Computed values

formula & system & theory & remark & result \\
\hline
bare noncrystalline HfO2 & reaction [C6H6N]* + Ru(tmm)(CO)3 → [C6H6N]Ru(tmm)(CO)2* + CO (Ru(tmm)(CO)3 = tricarbonyl(trimethylenemethane)ruthenium) at a full inhibitor layer of aniline (bound by aniline → C6H6N* + H*; 1.7 per nm²), less one molecule per cell,, 10 Pa gas pressure, 1.19 nm² cell & transition-state theory on HSE06-D3(BJ)//r²SCAN+rVV10 & not checked against measurements; an unconfirmed saddle; one patch of a glass that a learned potential made; the reference layer relaxed to a lower form; with estimated vibrations & log10 of the net rate per site in s⁻¹, ignoring competing reactions (150 °C) -7.9; log10 of the net rate per site in s⁻¹, ignoring competing reactions (250 °C) -6.4; log10 of the net rate per site in s⁻¹, ignoring competing reactions (350 °C) -5.5 \\
pristine W(110) & reaction [C3H5O]* + MoCl5 → Cl* + [C3H5O]MoCl4 at a full inhibitor layer of acetone (bound by acetone → C3H5O* + ½ H2; 4.7 per nm²), 10 Pa gas pressure, 1.48 nm² cell & transition-state theory on optB88-vdW//r²SCAN+rVV10 & not checked against measurements; each molecule is taken to wait as the bound ion; from a constrained structure, not a true saddle; the adsorbed precursor is ionized, so this holds only at about one per cell; the top may be a constrained point on the way into the layer; with estimated vibrations & log10 of the net rate per site in s⁻¹, ignoring competing reactions (250 °C) -2.0; log10 of the net rate per site in s⁻¹, ignoring competing reactions (400 °C) 0.5; log10 of the net rate per site in s⁻¹, ignoring competing reactions (550 °C) 0.3 \\
bare TiN(100) slab & reaction Ru(tmm)(CO)3 → Ru(tmm)(CO)2* + CO* (Ru(tmm)(CO)3 = tricarbonyl(trimethylenemethane)ruthenium) at a full inhibitor layer of diethyl sulfide (bound by Et2S → C2H5S* + C2H5*; 2.2 per nm²), 10 Pa gas pressure, 1.78 nm² cell & transition-state theory on optB88-vdW//r²SCAN+rVV10 & not checked against measurements; a higher saddle may lie on the way; an unconfirmed saddle; other bonds change too; the product can fall back, so it assumes a further step that takes 1 s; with estimated vibrations & log10 of the net rate per site in s⁻¹, ignoring competing reactions (150 °C) -13.5; log10 of the net rate per site in s⁻¹, ignoring competing reactions (250 °C) -12.2; log10 of the net rate per site in s⁻¹, ignoring competing reactions (350 °C) -12.3 \\
amorphous SiO2 with 4.1 OH/nm² & reaction O-[C3H9Si]* + Co(iPr-amd)2 → O-Co(iPr-amd)* + [C3H9Si]iPr-amd (Co(iPr-amd)2 = bis(N,N'-diisopropylacetamidinato)cobalt) at a full inhibitor layer of (dimethylamino)trimethylsilane (bound by SiMe3(NMe2) + H* → SiC3H9* + C2H7N; 2.8 per nm²), 10 Pa gas pressure, 1.45 nm² cell & transition-state theory on HSE06-D3(BJ)//r²SCAN+rVV10 & not checked against measurements; a higher saddle may lie on the way; from a constrained structure, not a true saddle; its electronic state is in doubt; one patch of a glass that a learned potential made; the slab has a lower form; with estimated vibrations & log10 of the net rate per site in s⁻¹, ignoring competing reactions (150 °C) -35.7; log10 of the net rate per site in s⁻¹, ignoring competing reactions (250 °C) -30.4; log10 of the net rate per site in s⁻¹, ignoring competing reactions (350 °C) -26.8 \\
pristine Ru(10-10) & reaction [C6H5N]H* + MoO2Cl2 → [C6H5N]MoOCl2(OH)* at a full inhibitor layer of aniline (bound by aniline → C6H6N* + ½ H2; 3.3 per nm²), 10 Pa gas pressure, 0.92 nm² cell & transition-state theory on r²SCAN+rVV10 & not checked against measurements; an unconfirmed saddle; its electronic state is in doubt; r2SCAN+rVV10's magnetism here may be an artefact; the product can fall back, so it assumes a further step that takes 1 s; with estimated vibrations & log10 of the net rate per site in s⁻¹, ignoring competing reactions (250 °C) -3.3; log10 of the net rate per site in s⁻¹, ignoring competing reactions (400 °C) -5.6; log10 of the net rate per site in s⁻¹, ignoring competing reactions (550 °C) -7.0 \\